DFT results

Within r²SCAN, the (110) surface of rock-salt SrO in Fm-3m (5.4 Å film) is found to have an electron affinity of 1.44 eV. In the lab, SrO (Fm-3m) shows an electron affinity of 1 eV.